DFT results

[r2SCAN] Er2Fe14Co3 [P63/mmc, no. 194]: volume per atom = 13.4 Å³ per atom
[r2SCAN] Sn2C [P21]: crystallographic density Dx = 4.73 g/cm^3, decomposition energy ΔEd (compound minus competing phases) = 96 meV atom⁻¹, atomisation energy per atom = 4.62 eV per atom, density of states at the Fermi energy = 0.04 per eV per atom
[HSE06] LiCuPO3F [Pnma]: magnetic moment = 0.00 μB per atom
[r²SCAN+rVV10] Sn2NbTe6 [P1, no. 1]: crystallographic density Dx = 6.55 g/cm^3, decomposition energy ΔEd (compound minus competing phases) = 38 meV atom⁻¹, atomisation energy per atom = 3.49 eV per atom, density of states at the Fermi energy = 0.16 per eV per atom